Computed values

kagome-staircase Ni3V2O8, substitutional In on the Ni site (site 2 of 2), sublattice concentration 1/6 by optB88-vdW → net spin moment of the cell 9 μB, largest spin moment on one atom 1.446 μB
Br1 C2 Cs1 N2 Ni1 in #139, neutral Ni-on-Br antisite, 28 atoms per supercell by PBEsol+SOC (remark: doubtful: the moment doesn't fit the electron count, so bands are partly filled on this k-mesh) → net spin moment of the cell 4.426 μB, largest spin moment on one atom 1.409 μB, largest orbital moment on one atom, in size 0.805 μB
Al1 O4 V1 in #12, substitutional Ge on the vanadium site, sublattice concentration 1/6 by DFT (r2SCAN) → net spin moment of the cell 0.999 μB, largest spin moment on one atom 0.655 μB
Fe1 Sb1 Se1 in #14, substitutional Co on the Fe site, sublattice concentration 1/12 by optPBE-vdW → net spin moment of the cell 0.997 μB, largest spin moment on one atom 0.733 μB
Au1 Mn1 O3 in #11, neutral H at an interstitial site, 30 atoms per supercell by r2SCAN+rVV10 (remark: not the ground state) → net spin moment of the cell 25 μB, largest spin moment on one atom 3.683 μB
modified spinel Zn2SiO4, substitutional Co on the Si site, sublattice concentration 1/4 by r2SCAN+rVV10 → net spin moment of the cell 5 μB, largest spin moment on one atom 3.020 μB
LiBr in P42/mnm, S substituting for Br, 1 in 16 by BEEF-vdW → net spin moment of the cell 0.999 μB, largest spin moment on one atom 0.509 μB
Li1 Rb1 Se2 Zn1 in #119, neutral Zn monovacancy, 25 atoms per supercell by DFT (PBEsol) (remark: doubtful: the moment doesn't fit the electron count, so bands are partly filled on this k-mesh) → net spin moment of the cell 1.205 μB, largest spin moment on one atom 0.098 μB
Mg4CdZn3O8 in Pm, neutral Zn vacancy (site 3 of 3), 32-atom cell by PBEsol+SOC → net spin moment of the cell 1.999 μB, largest spin moment on one atom 0.446 μB, largest orbital moment on one atom, in size 0.003 μB
Ca2 O3 V1 in #71, neutral Ca monovacancy, 36 atoms per supercell by r2SCAN+D3(BJ) → net spin moment of the cell 2 μB, largest spin moment on one atom 2.350 μB
monoclinic ZrO2, substitutional Zn on the Zr site, sublattice concentration 1/8 by DFT (PBEsol) → net spin moment of the cell 2 μB, largest spin moment on one atom 0.430 μB
KZnSb in P-6m2, Al substituting for Zn, 1 in 8 by HLE16 (remark: doubtful: the moment doesn't fit the electron count, so bands are partly filled on this k-mesh) → net spin moment of the cell 0.737 μB, largest spin moment on one atom 0.132 μB